Simulation summary

## NiPSe in Pbcn
r2SCAN+rVV10 results
mean atomic volume: 17.1 Å³/atom

## Sc2LuLaTe6 in Cmc21
HSE06 results
mean atomic volume: 34.6 Å³/atom